Simulation summary

## trigonal Pd3P2S8(0001) grown on rhombohedral Sb2Te3(0001)
r2SCAN+rVV10 with HSE06 band edges results
VBO (film relative to the substrate): -2.12 eV
CBO (film relative to the substrate): 0.196 eV